Computed values

* Cs2MnO2 (space group I4/mmm): r2SCAN+rVV10 energy advantage of parallel spin alignment over the best alternative arrangement -72 meV per magnetic atom
* FeF4 (iron tetrafluoride) (space group P-421m): r2SCAN+U energy advantage of parallel spin alignment over the best alternative arrangement -3 meV per magnetic atom
* Ba4Fe4O11 (space group C2/m): r2SCAN energy advantage of parallel spin alignment over the best alternative arrangement -142 meV per magnetic atom
* CoF3 (cobalt trifluoride) (space group Pnma): r2SCAN+U energy advantage of parallel spin alignment over the best alternative arrangement -138.5 meV per magnetic atom